Calculated properties

intermetallic Pd$_6$Au$_5$Al (Immm, no. 71) was studied in r2SCAN+SOC, where its electronic density of states near the Fermi level (within about 0.4 eV) equals 0.377 states/eV per atom.
Within r²SCAN, the point defect Zn$_{Cd}$ (site 1 of 2) in Cd$_4$SnSe$_5$ (cadmium tin selenide) (C2/m, no. 12) (sublattice concentration 1/12) is found to have an electronic density of states near the Fermi level (within about 0.4 eV) of 0.097 states/eV per atom.
BaSb$_4$Sn$_2$SrZn$_2$ (Cm, no. 8) was studied in HSE, where its electronic density of states near the Fermi level (within about 0.4 eV) equals 0.090 states/eV per atom.
Within GAM, the point defect Zn$_{Al}$ (8-fold site) in intermetallic RuRh$_2$Al$_3$ (P4/mmm, no. 123) (sublattice concentration 1/12) is found to have an electronic density of states near the Fermi level (within about 0.4 eV) of 0.386 states/eV per atom.
Within MS1, TaFe2Sn (Fm-3m) (remark: not the ground state) is found to have an electronic density of states near the Fermi level (within about 0.4 eV) of 0.843 states/eV per atom, a spin polarisation of the electronic states near the Fermi level of 25.07 % and a highest spin magnetic moment among all atomic sites of 0.762 μB.
The point defect Va$_{Ti}$ (q = 0) (next to 4 C and 2 N) in C$_2$Hf$_3$N$_3$Ti$_2$ (Imm2, no. 44) (50-atom supercell) was studied in BEEF-vdW, where its electronic density of states near the Fermi level (within about 0.4 eV) equals 0.264 states/eV per atom.
Co substituting for Pt in Pt2Pd (I4/mmm) (1 in 18) was studied in optB88-vdW, where its electronic density of states near the Fermi level (within about 0.4 eV) equals 1.489 states/eV per atom, its spin polarisation of the electronic states near the Fermi level equals -7.82 % and its highest spin magnetic moment among all atomic sites equals 2.060 μB.
Within AM05, Au2AgAl (P4/mmm) is found to have an electronic density of states near the Fermi level (within about 0.4 eV) of 0.289 states/eV per atom.